AM05 predicts that Cd4S3Se (Amm2) (+3% uniaxial strain along [010]) has an average volume per atom of 26 A^3/atom. PBE predicts that Al$_{3}$P$_{2}$As (Imm2, no. 44) (remark: without LO-TO splitting) has a highest Γ-point phonon frequency of 422 1/cm.